At the HSE06+BSE level, CdHfO3 in R-3 (on the lattice of MgHfO3) shows a real part of the complex refractive index at 589 nm with excitonic effects of 2.165. According to HSE06+BSE, AlGaS3 in Cc has a real part of the complex refractive index at 589 nm with excitonic effects of 2.485.